Computed values

Crystal, System, Functional, Remark, "min(apc, bpc, cpc) [angstrom]", Second-longest pseudocubic lattice parameter [angstrom], Largest pseudocubic lattice parameter [angstrom]
antipolar orthorhombic (Pbca) ZrO2 with Ge on 6.25% of the cation sites, "clamped to the polar phase's (111) plane at +3% biaxial strain, in its own lowest orientation, one quasi-random Zr30Ge2O64 cell", LDA, not checked against measurements, 5.054, 5.131, 5.207